1. atomic Cl adsorbed on Si-terminated tetragonal MoSi2(112) precovered with 9.7 CO per nm², 1.24 nm² cell: rev-vdW-DF2 (remark: the surface itself rearranges; the layer rearranges into a lower form than its reference; the layer has a lower arrangement that the search missed; may include a further rebuilding of the surface) closest Cl(ads)–Si(surf) contact 2.09 Å